PtCoW2 [Pmmm], same cell size and shape as W2IrPt
functional: r²SCAN
DOS near E_F (about ±0.2 eV): 0.643 states/eV per atom
mean Fermi velocity ⟨v_F⟩: 4.369 10⁵ m/s
spin polarisation of the electronic states near the Fermi level: -1.91 %
G_VRH: 91.58 GPa
isotropic Young's modulus in the Voigt–Reuss–Hill (VRH) scheme: 240.7 GPa
max. atomic spin moment m_s: 1.442 Bohr magnetons

Al5Cu2NiCo2 [Cm]
functional: r2SCAN+rVV10
DOS near E_F (about ±0.2 eV): 0.504 states/eV per atom

IrN2 [Pnnm]
functional: HSE
DOS near E_F (about ±0.2 eV): 0.265 states/eV per atom

CuCaAsF [P4/nmm], +1% uniaxial deformation along [100]
functional: HSE
DOS near E_F (about ±0.2 eV): 0.179 states/eV per atom
E_strain: 0.335 meV/atom
σ_uniaxial (tensile > 0): 0.490 GPa

Pt3Rh [Pm-3m], biaxially strained by +2.4% in the (001) plane
functional: LAK
DOS near E_F (about ±0.2 eV): 1.844 states/eV per atom
mean Fermi velocity ⟨v_F⟩: 3.219 10⁵ m/s
E_strain: 11.14 meV/atom
direction-averaged in-plane stress σ_ip (positive for tension): 4.439 GPa

Ni3Co3W2 [R32], biaxially strained by +2.25% in the (0001) plane
functional: MVS
DOS near E_F (about ±0.2 eV): 0.807 states/eV per atom

Mn3V3Sb2 [R32]
functional: r²SCAN
remark: doubtful: a missing or small moment may come from starting with too little spin, or none
DOS near E_F (about ±0.2 eV): 0.917 states/eV per atom

Bi3Se4 [R-3m], -2% uniaxial deformation along [0001]
functional: LDA
DOS near E_F (about ±0.2 eV): 0.382 states/eV per atom

ScRh4Al3 [R-3m], on the lattice of ScRh4Ga3
functional: LDA
DOS near E_F (about ±0.2 eV): 0.284 states/eV per atom

Ga4CuRu3 [R-3m], at p = 12 GPa
functional: AM05
DOS near E_F (about ±0.2 eV): 0.254 states/eV per atom

InGa3PSb3 [Pmm2]
functional: SCAN
DOS near E_F (about ±0.2 eV): 0.023 states/eV per atom

WCdN2 [P63/mmc]
functional: GGA-PBEsol
DOS near E_F (about ±0.2 eV): 0.122 states/eV per atom
G_VRH: 75.88 GPa
isotropic Young's modulus in the Voigt–Reuss–Hill (VRH) scheme: 203.0 GPa
stiffness matrix element C11: 475.9 GPa
stiffness matrix element C12: 170.8 GPa
stiffness matrix element C13: 95.90 GPa

PdNiFe2 [P4/nmm]
functional: r²SCAN
DOS near E_F (about ±0.2 eV): 0.640 states/eV per atom
spin polarisation of the electronic states near the Fermi level: -54.31 %
max. atomic spin moment m_s: 3.196 Bohr magnetons
orbital moment m_orb of the most strongly magnetic element: 0.059 Bohr magnetons

La4Zn2Al [R-3m]
functional: AM05
DOS near E_F (about ±0.2 eV): 1.091 states/eV per atom

NbPt3 [I4/mmm], +2.4% biaxial strain in the (001) plane, other dimensions held
functional: LDA
remark: doubtful: the average over energy may be far from the value at the Fermi level itself, and can even change the other way
DOS near E_F (about ±0.2 eV): 0.534 states/eV per atom

Ni8W [I4/mmm], -1.2% uniaxial deformation along [100]
functional: HSE
DOS near E_F (about ±0.2 eV): 0.533 states/eV per atom
E_strain: 1.253 meV/atom
σ_uniaxial (tensile > 0): -3.381 GPa